First-principles data

r²SCAN+rVV10 run on Tl2InGaTe4 (space group C2/c) finished: volume = 34.5 Å^3/atom
HSE06 with spin-orbit coupling where it matters, at 300 K run on Sm2O2Te (space group No. 139) (remark: without spin-orbit coupling) finished: hole density-of-states effective mass (HSE06) = 2.60 m₀, electron density-of-states effective mass (HSE06) = 5.15 m₀
r²SCAN+rVV10 run on BeSnSb2 (space group No. 122) finished: shear modulus μ = 35 GPa, elastic modulus (E) = 86 GPa
r²SCAN+rVV10 run on MgCdSb4 (space group P21) finished: ρ = 4.86 g/cm³, signed distance to the hull of all other phases (positive above) = 63 meV atom⁻¹, atomisation energy per atom = 2.47 eV per atom